- surface pair a-Si3N4 (NH2 at 4.3 nm⁻², NH at 4.3 nm⁻²) versus a-SiO2 (OH at 4.1 nm⁻²), initial uptake of MoCl5 after the inhibitor acetic acid (100 Pa; a layer with a one-molecule gap in each cell wherever it stays), precursor pressure of 10 Pa: transition-state theory on r²SCAN+rVV10 (no better than guessing on published processes) (remark: this method missed its lab check on sticking probabilities; first steps on ideal surfaces, not a film's selectivity; one patch of a glass that a learned potential made; the slab has a lower form; this approach missed its lab check on selectivity; uptake on Si3N4 is rough) log10 of the uptake rate ratio of Si3N4 to SiO2 at 250 °C 6.4